HSEsol gives monoclinic ordered Hf1.5Zr0.5O (C2/m) a DOS near E_F (about ±0.4 eV) of 0.252 states/eV per atom.
AM05 gives CoPtRu6Si8 (Pm) a DOS near E_F (about ±0.4 eV) of 0.564 states/eV per atom, a spin polarization near the Fermi level of -4.32 % and a largest atomic spin magnetic moment of 0.407 μB.
optB88-vdW predicts that tetragonal IrLa2O5 (I4/m) ((100)-plane biaxial strain: +1.6%) has a DOS near E_F (about ±0.4 eV) of 0.629 states/eV per atom.
optB86b-vdW predicts that triclinic C28H15N5 (P-1) has a DOS near E_F (about ±0.4 eV) of 0.104 states/eV per atom.
r2SCAN+D3(BJ)-ATM+SOC gives trigonal PtAgB (P-3m1) (ε_[11-20] = -1%, uniaxial) (remark: doubtful: the cells may differ in a second way, such as a distortion that only some of them made, so their differences needn't come from the stated change) a DOS near E_F (about ±0.4 eV) of 0.330 states/eV per atom.
r2SCAN+SOC gives cabriite (SnCuPd2) (at p = 4 GPa) a DOS near E_F (about ±0.4 eV) of 0.433 states/eV per atom and a relative enthalpy ΔH vs. the P4/mmm polymorph of 28.62 meV per atom.
DFT-HSE06 predicts that Ta2MnPd9 (P4/mmm) has a DOS near E_F (about ±0.4 eV) of 0.342 states/eV per atom, a spin polarization near the Fermi level of 11.00 % and a largest atomic spin magnetic moment of 4.584 μB.
AM05 predicts that cubic Mg7Pd3 (Im-3m) (remark: doubtful) has a DOS near E_F (about ±0.4 eV) of 0.364 states/eV per atom.